DFT results

## CuPbSb [P213, #198]
DFT-r2SCAN results
density: 9.086 g cm⁻³
mean NN distance: 2.680 angstrom
cell parameter a: 6.596 angstrom
mean bond length between the Pb site and its 4 nearest neighbours: 2.922 angstrom

## BaSc3Al8 [P3m1, #156]
DFT-r2SCAN results
density: 3.410 g cm⁻³
mean NN distance: 2.852 angstrom
cell parameter a: 5.498 angstrom
cell parameter along the c axis: 9.080 angstrom
mean bond length between the Sc site and its 16 nearest neighbours: 3.248 angstrom

## Pd2In3 [P-3m1, #164], -1% uniaxial strain parallel to [11-20]
DFT-r2SCAN results
density: 9.298 g cm⁻³
mean NN distance: 2.750 angstrom
minimum first-shell coordination distance d_min of In: 2.744 angstrom
longest In bond length in the first coordination shell: 3.311 angstrom
mean strain normal to the load axis: 0.339 %

## VTa2B2 [P4/mbm, #127]
DFT-r2SCAN results
density: 12.41 g cm⁻³
mean NN distance: 2.192 angstrom
cell parameter a: 5.994 angstrom
cell parameter along the c axis: 3.235 angstrom
mean bond length between the Ta site and its 6 nearest neighbours: 2.410 angstrom

## HfSn2O6 [P-31m]
DFT-r2SCAN results
density: 7.814 g cm⁻³
mean NN distance: 2.072 angstrom
cell parameter a: 5.255 angstrom
cell parameter along the c axis: 4.549 angstrom
mean bond length between the Hf site and its 6 nearest neighbours: 2.113 angstrom

## CoPt2 [Immm]
DFT-r2SCAN results
density: 17.65 g cm⁻³
mean NN distance: 2.666 angstrom
cell parameter a: 2.710 angstrom
lattice constant b: 3.770 angstrom
cell parameter along the c axis: 8.272 angstrom
mean bond length between the Co site and its 12 nearest neighbours: 2.703 angstrom

## HfTa2WO10 [P4mm]
DFT-HSE06 results
density: 7.266 g cm⁻³
mean NN distance: 1.840 angstrom
cell parameter a: 7.103 angstrom
cell parameter along the c axis: 4.005 angstrom
mean bond length between the Ta site and its 4 nearest neighbours: 1.850 angstrom

## niobium disilicide [Cmcm, #63]
DFT-r2SCAN results
density: 5.495 g cm⁻³
mean NN distance: 2.516 angstrom
cell parameter a: 3.542 angstrom
lattice constant b: 14.26 angstrom
cell parameter along the c axis: 3.568 angstrom
mean bond length between the Nb site and its 10 nearest neighbours: 2.712 angstrom
expt.: NbSi2 (P6222): density = 5.7 g/cm³ (X-ray)

## Na3LiSr2Se4 [Cm]
DFT-r2SCAN results
density: 3.514 g cm⁻³
mean NN distance: 2.840 angstrom
cell parameter a: 16.96 angstrom
lattice constant b: 4.535 angstrom
cell parameter along the c axis: 7.864 angstrom
lattice angle β of the conventional cell: 117.6 deg

## SrAu2SiSSe3 [P1]
DFT-r2SCAN results
density: 6.124 g cm⁻³
mean NN distance: 2.369 angstrom
cell parameter a: 6.469 angstrom
lattice constant b: 6.492 angstrom
cell parameter along the c axis: 6.565 angstrom
mean bond length between the Au site and its 5 nearest neighbours: 2.892 angstrom

## Zr2In [I4/mmm, #139]
DFT-r2SCAN results
density: 7.260 g cm⁻³
mean NN distance: 3.115 angstrom
cell parameter a: 3.115 angstrom
cell parameter along the c axis: 14.02 angstrom
mean bond length between the In site and its 12 nearest neighbours: 3.178 angstrom

## CsRbCdZnF6 [F-43m, #216]
DFT-HSE06 results
density: 5.225 g cm⁻³
mean NN distance: 2.288 angstrom
cell parameter a: 8.656 angstrom
average distance from Rb to its 12 nearest neighbors: 3.062 angstrom
average distance from Cs to its 12 nearest neighbors: 3.062 angstrom

## LaRh2PtB [P4/mmm]
DFT-PBEsol results
density: 11.80 g cm⁻³
mean NN distance: 2.304 angstrom
cell parameter a: 4.280 angstrom
cell parameter along the c axis: 4.230 angstrom
mean bond length between the La site and its 12 nearest neighbours: 3.015 angstrom

## RbGaAsH [P3m1, #156]
DFT-r2SCAN results
density: 4.211 g cm⁻³
mean NN distance: 2.107 angstrom
cell parameter a: 4.099 angstrom
cell parameter along the c axis: 6.264 angstrom
mean first-shell distance at the Ga site: 1.628 angstrom

## HgAuBi2As2 [Pm, #6]
DFT-PBEsol results
density: 11.04 g cm⁻³
mean NN distance: 2.749 angstrom
cell parameter a: 4.997 angstrom
lattice constant b: 4.081 angstrom
cell parameter along the c axis: 7.118 angstrom
lattice angle β of the conventional cell: 90.37 deg

## W4Al3 [I4/mmm]
DFT-r2SCAN results
density: 12.59 g cm⁻³
mean NN distance: 2.706 angstrom
cell parameter a: 3.266 angstrom
cell parameter along the c axis: 20.19 angstrom
mean bond length between the W site and its 9 nearest neighbours: 2.730 angstrom

## InZrPd2 [P4/mmm, #123]
DFT-PBEsol results
density: 9.683 g cm⁻³
mean NN distance: 2.832 angstrom
cell parameter a: 3.386 angstrom
cell parameter along the c axis: 6.266 angstrom
mean bond length between the In site and its 8 nearest neighbours: 2.924 angstrom

## HfNbMo3 [R3m]
DFT-r2SCAN results
density: 10.92 g cm⁻³
mean NN distance: 2.737 angstrom
cell parameter a: 4.523 angstrom
cell parameter along the c axis: 14.40 angstrom
mean bond length between the Hf site and its 14 nearest neighbours: 2.996 angstrom

## Y2ZnIn [Fm-3m, #225], +1.5% (110) biaxial strain
DFT-r2SCAN results
density: 5.887 g cm⁻³
mean NN distance: 3.174 angstrom
minimum first-shell coordination distance d_min of Y: 3.171 angstrom
longest Y bond length in the first coordination shell: 3.231 angstrom
strain perpendicular to the (110) plane: -0.868 %

## vanadium monoselenide [P-6m2, #187]
DFT-r2SCAN results
density: 6.981 g cm⁻³
mean NN distance: 2.510 angstrom
cell parameter a: 3.314 angstrom
cell parameter along the c axis: 3.249 angstrom
mean bond length between the V site and its 6 nearest neighbours: 2.510 angstrom

## Mn6FeCoNi4 [I4/mmm, #139]
DFT-PBEsol results
density: 8.169 g cm⁻³
mean NN distance: 2.457 angstrom
cell parameter a: 4.040 angstrom
cell parameter along the c axis: 16.91 angstrom
average distance from Fe to its 8 nearest neighbors: 2.441 angstrom
average distance from Co to its 8 nearest neighbors: 2.441 angstrom

## MgZr4Zn [P4/mmm, #123]
DFT-r2SCAN results
density: 5.757 g cm⁻³
mean NN distance: 3.035 angstrom
cell parameter a: 3.218 angstrom
cell parameter along the c axis: 12.66 angstrom
mean bond length between the Zn site and its 12 nearest neighbours: 3.004 angstrom

## K2ThSnSe3S [Pm, #6]
DFT-r2SCAN results
density: 4.742 g cm⁻³
mean NN distance: 2.989 angstrom
cell parameter a: 7.572 angstrom
lattice constant b: 4.312 angstrom
cell parameter along the c axis: 7.864 angstrom
lattice angle β of the conventional cell: 107.9 deg

## MgSc2Cu [P4/mmm, #123]
DFT-PBEsol results
density: 3.722 g cm⁻³
mean NN distance: 2.872 angstrom
cell parameter a: 3.229 angstrom
cell parameter along the c axis: 7.605 angstrom
mean bond length between the Cu site and its 8 nearest neighbours: 2.761 angstrom

## Rb4Li4TeSe3 [I4mm, #107]
DFT-HSE06 results
density: 3.609 g cm⁻³
mean NN distance: 2.948 angstrom
cell parameter a: 6.646 angstrom
cell parameter along the c axis: 15.30 angstrom
average distance from Te to its 4 nearest neighbors: 2.847 angstrom
average distance from Se to its 4 nearest neighbors: 2.684 angstrom

## NbIrCuAl [F-43m, #216]
DFT-r2SCAN results
density: 10.67 g cm⁻³
mean NN distance: 2.668 angstrom
cell parameter a: 6.161 angstrom
mean bond length between the Ir site and its 8 nearest neighbours: 2.668 angstrom

## Sc4S3O3 [C2]
DFT-PBEsol results
density: 3.212 g cm⁻³
mean NN distance: 2.198 angstrom
cell parameter a: 5.527 angstrom
lattice constant b: 11.26 angstrom
cell parameter along the c axis: 5.528 angstrom
lattice angle β of the conventional cell: 103.1 deg

## Pb2Mn2S3Te [Pm, #6]
DFT-HSE06 results
remark: not the ground state
density: 5.338 g cm⁻³
mean NN distance: 2.550 angstrom
cell parameter a: 7.357 angstrom
lattice constant b: 4.243 angstrom
cell parameter along the c axis: 7.460 angstrom
lattice angle β of the conventional cell: 92.34 deg

## In5GaAs2Sb4 [P3m1, #156]
DFT-r2SCAN results
density: 5.534 g cm⁻³
mean NN distance: 2.706 angstrom
cell parameter a: 4.490 angstrom
cell parameter along the c axis: 22.01 angstrom
mean bond length between the Ga site and its 4 nearest neighbours: 2.621 angstrom

## MgPdO3 [P6322, #182]
DFT-r2SCAN results
density: 5.324 g cm⁻³
mean NN distance: 2.038 angstrom
cell parameter a: 5.015 angstrom
cell parameter along the c axis: 5.117 angstrom
mean bond length between the Mg site and its 6 nearest neighbours: 2.158 angstrom

## H2Mg2O3 [P-3m1, #164]
r2SCAN+D3(BJ) results
density: 2.815 g cm⁻³
mean NN distance: 1.436 angstrom
cell parameter a: 3.044 angstrom
cell parameter along the c axis: 7.251 angstrom
mean bond length between the Mg site and its 6 nearest neighbours: 2.090 angstrom

## W2AlNi [Pmm2, #25]
DFT-r2SCAN results
density: 13.19 g cm⁻³
mean NN distance: 2.599 angstrom
cell parameter a: 2.730 angstrom
lattice constant b: 4.387 angstrom
cell parameter along the c axis: 4.766 angstrom
mean bond length between the Al site and its 12 nearest neighbours: 2.721 angstrom